DFT results

- Zr2N2S (space group P63/mmc): HSE06 E_form -1.89 eV per atom
- Cs₆Li₆Sc₄₇In₃₇Te₉₆ (space group P3̄m1): r²SCAN+rVV10 decomposition energy ΔEd (compound minus competing phases) 53 meV atom⁻¹, E_coh 3.94 eV per atom, total density of states (TDOS) at EF 0.07 per eV per atom